rhombohedral TiNbH4 (space group R-3m), Mo replacing Ti, 1-in-4 replacement by optB88-vdW (remark: doubtful: it includes the strain energy of another functional's geometry) → substitution energy E_sub 1.68 eV
hexagonal Na2Be3S4 (space group P-6m2), neutral S monovacancy (3-fold site), 27-atom supercell by GGA-PBEsol → average nearest-neighbor outward relaxation at the defect site -0.238 Å, max. displacement of host atoms 0.238 Å
trigonal InAl2N2P (space group P3m1) by DFT-LDA → density of states within about 0.4 eV of the Fermi energy 0.074 states/eV per atom
trigonal TaVC (11-20) (space group P3m1), film thickness 4.5 Å by MACE-MPA-0 (machine-learned potential) → surface energy per unit area 3.06 J m⁻²
CeLaTe6 (space group Amm2), sheet, 2 layers by PBE+D3(BJ) → work function Φ 4.79 eV
hexagonal PdSe (11-20) (space group P63/mmc), film thickness 3.8 Å by GGA-PBE → work function Φ 4.66 eV
orthorhombic Si3Ge2Sn (100) (space group Imm2), H-capped slab of thickness 8.1 Å by GGA-PBEsol (remark: doubtful: it includes the strain energy of another functional's geometry) → surface energy γ relative to the bulk crystal and gas-phase H2 0.243 J m⁻²
MnP-type NiGe (100), film thickness 10.8 Å by GGA-PBE (remark: doubtful) → density of states within about 0.2 eV of the Fermi energy 0.444 states/eV per atom